Within r²SCAN-D4//rev-vdW-DF2, solid Zr(C7H7)(C5H4Me) (C7H7 has SMILES C1=CC=C[CH-]C=C1) (crystalline molecular solid, P21/c symmetry, primitive-cell Z = 4) (remark: the same calculation in rev-vdW-DF2 missed its lab check on differences between like compounds; melting and decomposition are ignored; this method overstates metal-organics' vapor pressures, on average over tenfold; a very soft mode may overstate the entropy and pressure) is found to have a log10 of the 25 °C saturation vapor pressure in Pa of 0.4, a log10 of the 50 °C saturation vapor pressure in Pa of 1.5, a log10 of the 100 °C saturation vapor pressure in Pa of 3.4 and a log10 of the 150 °C saturation vapor pressure in Pa of 4.9.

Within PBE0-D4//rev-vdW-DF2, solid Mg(C6H8B)2 (C6H8B has SMILES CB1C=C[CH-]C=C1) (crystalline molecular solid, P21/c symmetry, primitive-cell Z = 2) (remark: the same calculation in rev-vdW-DF2 missed its lab check on differences between like compounds; melting and decomposition are ignored; this method overstates metal-organics' vapor pressures, on average over tenfold; a very soft mode may overstate the entropy and pressure) is found to have a log10 of the 25 °C saturation vapor pressure in Pa of 2.6, a log10 of the 75 °C saturation vapor pressure in Pa of 4.6, a log10 of the 125 °C saturation vapor pressure in Pa of 6.0 and a sublimation temperature at 1 Torr vapor pressure of 288 K.

solid Au(CNtBu)(CF3) (CF3 has SMILES F[C-](F)F) (molecular crystal, SG P21/c, 8 f.u./primitive cell, disordered structure treated as ordered) was studied in rev-vdW-DF2 (remark: this method missed its lab check on differences between like compounds; melting and decomposition are ignored; this method overstates metal-organics' vapor pressures, on average over tenfold; a very soft mode may overstate the entropy and pressure; this functional's sublimation energies depend on the pseudopotentials), where its log10 of the 25 °C saturation vapor pressure in Pa equals -2.6, its log10 of the 75 °C saturation vapor pressure in Pa equals 0.0, its log10 of the 125 °C saturation vapor pressure in Pa equals 1.9, its log10 of the 175 °C saturation vapor pressure in Pa equals 3.3 and its sublimation temperature at 1 Torr vapor pressure equals 406 K.

Yb2(C5H5)4(NH2)2 in solid form (molecular crystal, space group I222) was studied in rev-vdW-DF2 (remark: this method missed its lab check on differences between like compounds; melting and decomposition are ignored; this method overstates metal-organics' vapor pressures, on average over tenfold; this functional's sublimation energies depend on the pseudopotentials), where its log10 of the 25 °C saturation vapor pressure in Pa equals -9.0, its log10 of the 200 °C saturation vapor pressure in Pa equals 0.3, its log10 of the 250 °C saturation vapor pressure in Pa equals 1.8, its log10 of the 300 °C saturation vapor pressure in Pa equals 3.1 and its sublimation temperature at 1 Torr vapor pressure equals 534 K.